{"formula": "gas-phase proton-transfer reaction Ru(OH)Cl3 + H2O → Ru(OH)2Cl2 + HCl", "xc": "ωB97X-D3(BJ)", "Ru-O distance (new bond in the first product) [Å]": 1.81, "Ru-O Mayer bond order (new bond in the first product)": 1.07, "Hirshfeld charge on the Ru in the first product [e]": 0.65, "H-Cl distance (new bond in the second product) [Å]": 1.28, "H-Cl Mayer bond order (new bond in the second product)": 0.99}
{"formula": "theta-Al2O3", "case": "pair made of Hf incorporated on the Al sublattice and Si incorporated on the Al sublattice, +1 charge state, S = 1/2, on a 4-fold coordinated Al site (mean Al–O distance 1.77 Å) and a 6-fold one (mean Al–O distance 1.93 Å), near-Cs symmetry", "xc": "HSE06", "remark": "this charge is never the stable one", "net spin on all the Al atoms [electrons]": 0.21, "net spin on all the Hf atoms [electrons]": 0.43, "net spin on all the O atoms [electrons]": 0.36, "net spin on all the Si atoms [electrons]": 0.00}
{"formula": "CuAl2", "sg": "I4/mcm, #140", "case": "interstitial H paired with Mn substituting for Cu, θ phase, 96-atom host supercell", "xc": "r2SCAN", "Mn-H distance (in the most stable configuration found) [Å]": 3.39}
{"formula": "bare, unpassivated (-111) surface of the monoclinic polymorph of ZrO2", "case": "surface Zr atom (bonded to 6 O, and to Cl of the adsorbate; 1.3 Å below the adsorbate-free surface's top heavy atom; one of 4 alike) beside reacted SiMeCl3 (split into CH3Cl2Si (on O and Zr) and Cl (on Zr)), surface concentration Γ = 0.75 nm⁻²", "xc": "r2SCAN ΔSCF on r2SCAN+rVV10 geometries", "remark": "its lab check passed, but had no case like this; its calibration, in a metal, may not carry over; other products may be lower; less sure for a transition metal in a compound", "core-level Zr 3d5/2 binding energy (from the vacuum level of the adsorbate-free surface, calibrated to one measured line) [eV]": 186.81}